Simulation summary

rev-vdW-DF2 run on elementary step OCCHCO* + * → CHCO* + CO* on Rh(100) (remark: not checked against measurements) finished: reaction energy (each species adsorbed separately) = -0.97 eV
r2SCAN run on P63mc GaN containing 2.7×10²¹ cm⁻³ of Pb_Ga substitutional defects (6.25% of Ga sites), periodic array of neutral dopants, at the undoped r2SCAN lattice, no spin-orbit coupling (remark: not checked against measurements; its carriers are neither clearly free nor bound) finished: magnetic moment per dopant = 0.61 μB, magnetic moment on Pb = 0.13 μB, magnetic moment on Pb's neighbors = 0.38 μB
optB86b-vdW on r2SCAN geometries run on hafnium carbide in No. 225, Li impurity, rich limits set by the pure elements or spontaneous vacancies, ignoring other compounds (remark: the same calculation in r2SCAN missed its lab check) finished: equilibrium activation energy of diffusion by Hf vacancies, from its most stable site (Hf-rich) = 12.49 eV, equilibrium activation energy of diffusion by Hf vacancies, from its most stable site (C-rich) = 9.66 eV
r2SCAN ΔSCF run on amorphous In-Ga-Zn oxide (In:Ga:Zn = 2:3:1), Ga atom (with a share of the trapped electrons; neighbours O at 1.88, 1.88 and 2.07 Å; nearest metal In at 2.72 Å; 1.45 Å from the defect) at an O vacancy (charge 0; the missing O was bonded to 2 In and 1 Ga; nearest metals Ga at 1.5 Å, In at 2.4 Å, In at 2.5 Å, Zn at 2.9 Å and Ga at 2.9 Å) (remark: not checked against measurements; a learned potential made the glass) finished: core-level Ga 2p binding-energy shift (relative to its element's mean in the defect-free film) = -0.61 eV
HISS run on an S vacancy with added O near the interface of amorphous HfO2 on monolayer WS2, 1.5 Å into the monolayer WS2 from interface 1 (remark: one site in one model; shallow levels aren't counted) finished: stable charge across the gap of monolayer WS2 = 0.00 e
r2SCAN run on cubic Sc2O3 in Ia-3, F on O's site next to F on O's site, charge 0 finished: Bader charge of Sc (one atom 1.5 Å from the defect's centre) = 1.83 e, Bader charge of O (one atom 2.3 Å from the defect's centre) = -1.40 e, Bader charge of Sc (one atom 2.5 Å from the defect's centre) = 2.10 e, Bader charge of O (one atom 2.6 Å from the defect's centre) = -1.38 e, Bader charge of Sc (one atom 2.6 Å from the defect's centre) = 1.96 e, Bader charge of O (one atom 2.9 Å from the defect's centre) = -1.34 e
r2SCAN ΔSCF on r2SCAN+rVV10 geometries run on (2×2) adatom and rest-atom reconstruction of bare Si(111), surface Si atom (bonded to H and 3 Si; 1.1 Å below the adsorbate-free surface's top heavy atom) beside reacted EtSH (split into C2H5S (on Si) and H (on Si)), coverage 0.65 per nm² (remark: its lab check passed, but had no case like this; the real surface's full reconstruction is left out; other products may be lower) finished: core-level Si 2p3/2 binding energy (from the vacuum level of the adsorbate-free surface, calibrated to one measured line) = 104.30 eV, core-level Si 2p3/2 binding-energy shift (relative to the substrate's own line) = 0.22 eV, initial-state part of the Si 2p3/2 shift (relative to the substrate's own line) = -0.09 eV, final-state (screening) part of the Si 2p3/2 shift (relative to the substrate's own line) = 0.31 eV
CCSD(T)//ωB97X-D3(BJ) run on AlCl(OCH2CF3)⁺ (rearranged) + Cl + 2e⁻ channel in the electron ionization of gas-phase AlCl2(OCH2CF3) (remark: not checked against measurements) finished: thermochemical threshold energy at 0 K = 11.75 eV
PBEsol run on H–Ge(100)(2×1) with one Ge–H bond per dimer atom, band of the umbrella of CH3 bonded to N (one mode per cell) at the reacting site after the step Ge-H* + Hf(NEtMe)4 → Ge-NEtMe* + HfH(NEtMe)3, 1.3 nm² cell (remark: not checked against measurements; the product may have lower forms; rough, from few k-points) finished: infrared intensity (per cell, summed over both in-plane directions) = 11 km/mol
RPBE at r2SCAN's lattice run on rhombohedral lanthanum aluminate, Sr substitutional on La paired with a N substitutional on O, charge +2, C1 symmetry, local vibrational mode: the 2nd highest of 3 found about its light atoms, mainly a stretch of O-N (remark: its lab check passed, but had no case like this) finished: harmonic wavenumber = 872 cm-1
r2SCAN + T-matrix and Boltzmann transport run on cubic indium arsenide in No. 216, Co substitutional on In, charge -1, 3 unpaired electrons, no free-carrier scattering, 1e20 defects/cm³ (remark: this method missed its lab check on dopants that give free carriers; the defect's scattering is probably a little low; leaves out scattering by the defect's spin or reorientation; the host's gap nearly or wholly closes in this functional) finished: lattice thermal conductivity at 200 K = 28.0 W/(m K), lattice thermal conductivity at 400 K = 13.9 W/(m K), lattice thermal conductivity at 600 K = 8.79 W/(m K)
r2SCAN+rVV10 run on α-cristobalite SiO2(101) with 4.9 single silanols per nm², reaction Y-O-H* + SiH(NMe2)3 → Y-O-SiH(NMe2)2* + HNMe2 (next cycle's ligand exchange; following O-H* + YCp3 → O-Y(C5H5)2* + CpH and then O-Y(C5H5)2* + H2O → O-Y(C5H5)(OH)* + CpH and then O-Y(C5H5)(OH)* + H2O → O-Y(OH)2* + CpH; the grafted Y is bonded to three O and one OH of the surface), 1.63 nm² cell (remark: not checked against measurements; a surface group had already gained or lost an atom, unlike in the equation; the reference surface relaxed to a lower form; the starting fragment isn't quite the equation's) finished: adsorption energy before reaction (negative if bound) = -1.20 eV, reaction energy (from the separated reactants to the separated products) = -0.89 eV, reaction energy (from the separated reactants to the separated products, at the best site found) = -1.65 eV, reaction energy (from the separated reactants to the adsorbed products, before desorption) = -1.20 eV, desorption energy of the gaseous product = 0.31 eV